First-principles data

Ca2P3Pt7Sc (space group I-4m2), neutral antisite Sc on the Pt sublattice (site 2 of 4), relative to the pure elements, supercell of 26 atoms
functional: rev-vdW-DF2
remark: doubtful: it includes the strain energy of another functional's geometry
formation enthalpy: 0.35 eV

E-phase NiSiTi, neutral Si monovacancy, relative to the pure elements, supercell of 24 atoms
functional: WC
remark: doubtful: it includes the strain energy of another functional's geometry
formation enthalpy: 4.10 eV

Pt3S4Se4Sn (space group Cm), neutral Pt monovacancy (next to 3 S and 3 Se), relative to the pure elements, supercell of 36 atoms
functional: r2SCAN+D3(BJ)
remark: doubtful: it includes the strain energy of another functional's geometry
formation enthalpy: 3.46 eV

Ge4Sn3 (space group Cm), neutral Ge monovacancy (site 2 of 8), in the tin-rich limit, using a cell of 42 atoms
functional: DFT (PBEsol)
formation enthalpy: 1.16 eV

Hf2Te3 (space group R-3), neutral N in an interstitial position, in the tellurium-rich limit, using a cell of 30 atoms
functional: DFT (PBEsol)
formation enthalpy: -0.37 eV

Hf2Pt2InBi (space group I-42d), neutral Bi-on-Pt antisite, 24-atom cell, from the pure elements
functional: SevenNet-l3i5+D3(BJ) (machine-learned potential)
formation enthalpy: 4.23 eV

CaGe2Ru2Sr (space group P4mm), neutral antisite Ca on the Sr sublattice, relative to the pure elements, supercell of 24 atoms
functional: LAK
remark: doubtful: it includes the strain energy of another functional's geometry
formation enthalpy: -0.16 eV

MgMoO4 (space group Cmcm), neutral Cu in an interstitial position, relative to the pure elements, supercell of 36 atoms
functional: r2SCAN+rVV10
remark: doubtful: it includes the strain energy of another functional's geometry
formation enthalpy: 2.16 eV

AlPtY2 (space group P4/mmm), neutral Al monovacancy, relative to the pure elements, supercell of 32 atoms
functional: r2SCAN+SOC
remark: doubtful: it includes the strain energy of another functional's geometry
formation enthalpy: 1.07 eV

CdS5TeZn5 (space group P3m1), neutral S monovacancy (site 5 of 5), relative to the pure elements, supercell of 36 atoms
functional: r2SCAN meta-GGA
formation enthalpy: 4.09 eV

HfS8Sn2Zr (space group C2/m), neutral S monovacancy (next to 1 Hf, 1 Sn and 1 Zr), relative to the pure elements, supercell of 24 atoms
functional: DFT (PBEsol)
formation enthalpy: 1.60 eV

ClSbTe, neutral Sb monovacancy in a sheet, relative to the pure elements, supercell of 36 atoms
functional: LAK
remark: doubtful: it includes the strain energy of another functional's geometry
formation enthalpy: 1.23 eV

Pd8Zn2Se (space group P4/mmm), neutral Se vacancy, 44-atom cell, from the pure elements
functional: r2SCAN meta-GGA
formation enthalpy: 2.60 eV

AgF6HfK (space group P312), neutral He in an interstitial position, relative to the pure elements, supercell of 27 atoms
functional: PET-OMat-S+D3(BJ) (machine-learned potential)
formation enthalpy: 0.05 eV

La3Ni8Sn (space group Cm), neutral antisite Sn on the Ni sublattice (site 3 of 4), relative to the pure elements, supercell of 36 atoms
functional: DFT-LDA
remark: doubtful: it includes the strain energy of another functional's geometry
formation enthalpy: -0.04 eV

YPdAs (space group P31m), neutral Y vacancy, 27-atom cell, from the pure elements
functional: mBEEF
remark: doubtful: it includes the strain energy of another functional's geometry
formation enthalpy: 3.72 eV